First-principles data

Cl-terminated Si(100)-(2×1) (one Cl per dimer atom), band of the Si-Cl stretch of Cl bonded to Si (the higher in wavenumber of 2 such; one mode per cell), 1.2 nm² surface cell by r²SCAN+rVV10 → ω_harm 589 1/cm
α-Ga2O3:Mo (R-3c) with Mo_Ga on 6.25% of Ga sites, 2.6×10²¹ cm⁻³, periodically repeated neutral dopants, lattice constants fixed at the undoped r2SCAN values, no SOC by TASK on r²SCAN geometries (remark: not checked against measurements; other states lie between the host-like edges) → calculated doping-induced band gap change between the host-like band edges 0.280 eV
rutile (titanium(IV) oxide), V_O-Ga_Ti, charge 0, spin 1/2, about C1 symmetry, nucleus: Ti with 6 O at 1.86 to 2.03 Å, 2.83 Å from the atom with the most spin by r²SCAN on HSE06 geometries (remark: hardly checked against measurements for such a metal; the defect's images may have set the spin's place; the orbital term is left out, and may be large; in a test radical the isotropic part was over 25% off the all-electron value) → A_dip(⁴⁷Ti) (A∥ = A_iso + 2A_dip) -1.62 MHz
RuCp2 adsorbed on bare monoclinic ZrO2(001), coverage 0.93 per nm², intact by HSE06-D3//r²SCAN+rVV10 (remark: not checked against measurements; the surface is metastable, as it has a lower form; a bond of the surface opens) → adsorption energy, negative when adsorption is favourable -1.55 eV